PtSSe, Bi substituting for Se in a sheet, 1 in 12 | PBE | computed largest eigenvalue gap in the neighborhood of the Fermi level 1.152 eV | computed ε(lowest unoccupied) − ε(highest occupied) 0.000 eV
GeSi3O8 [Cmmm], neutral O vacancy (site 1 of 3), 24-atom cell | LDA | computed largest eigenvalue gap in the neighborhood of the Fermi level 3.504 eV | computed ε(lowest unoccupied) − ε(highest occupied) 3.504 eV
MgPb₂S₂Se [C2/m], neutral V_Pb, supercell of 30 atoms | PBE | computed largest eigenvalue gap in the neighborhood of the Fermi level 0.806 eV | computed ε(lowest unoccupied) − ε(highest occupied) 0.000 eV
WMoO6 [P4cc], Nb substituting for Mo, 1 in 4 | PBE | computed largest eigenvalue gap in the neighborhood of the Fermi level 0.275 eV | computed ε(lowest unoccupied) − ε(highest occupied) 0.000 eV